{"compound": "Ba3NiO4", "space_group": "R-3c, No. 167", "method": "TM", "largest spin moment on one atom [μB]": 1.316}
{"compound": "Fe3Sn", "space_group": "Pm-3m, No. 221", "system": "(1 1 1) face, 4.3 Å thick film", "method": "PBEsol", "largest spin moment on one atom [μB]": 2.493}